r2SCAN meta-GGA predicts that NpN2 [Fm-3m] has a mean Bader charge (Np) of 2.40 e and a mean Bader charge (N) of -1.20 e.

r2SCAN+rVV10 predicts that HgCdTe2 [Cm] has a mean electron mass of 0.04 m_e.

r2SCAN meta-GGA predicts that Y3Ni4Cu2 [C2/m] has a mean Bader basin volume (Y) of 16.0 Å³, a mean Bader basin volume (Ni) of 17.6 Å³ and a mean Bader basin volume (Cu) of 16.9 Å³.

r2SCAN meta-GGA predicts that tetragonal Y$_2$Pt$_4$Ga$_3$Ge [#115] has a shear modulus of 44.0 GPa, a Young's modulus of 120 GPa, a Poisson ratio of 0.36, a density of 11.3 g/cm³, a hydrostatic bulk modulus of 147 GPa and a universal anisotropy index of 0.28.

r2SCAN meta-GGA gives cubic LaCu$_5$ [#216] a mean Bader basin volume (La) of 19.3 Å³ and a mean Bader basin volume (Cu) of 14.4 Å³.

HSE06 hybrid DFT predicts that rhombohedral CaPdF$_6$ [#166] has a calculated least direct gap of 4.29 eV and a calculated band gap with spin-orbit coupling of 4.14 eV.

r2SCAN meta-GGA predicts that tetragonal LaPtAlN [#129] has a colour CIELAB (L*) of 57, a colour CIELAB (a*) of 3, a colour CIELAB (b*) of -8 and a colour CIELAB (C*) of 9.

HSE06 hybrid DFT predicts that orthorhombic SrAl$_2$Si$_2$ [#62] has a calculated band gap of 0.00 eV.

r2SCAN meta-GGA gives monoclinic La$_2$NiPdCu [#11] an elastic constant (C11) of 83.5 GPa, an elastic constant (C12) of 46.5 GPa, an elastic constant (C13) of 35.3 GPa, an elastic constant (C22) of 78.6 GPa, an elastic constant (C23) of 56.6 GPa and an elastic constant (C33) of 76.2 GPa.

r2SCAN+rVV10 predicts that CsAuBr2F [I4/mmm] has a nearest neighbours (Au–F) of 1.99 Å, a nearest neighbours (Au–Br) of 2.50 Å and a nearest neighbours (Cs–Br) of 3.67 Å.

r2SCAN meta-GGA gives orthorhombic ZrTa$_2$NbB$_4$ [#25] a mean interband ε2 from 800 to 2500 nm of 29.

r2SCAN meta-GGA gives cubic HfTaFe$_4$ [#216] an absorption of a small sphere in water (400 to 700 nm) of 11 μm²/μm³ and an absorption of a small sphere in water (700 to 1350 nm) of 3.3 μm²/μm³.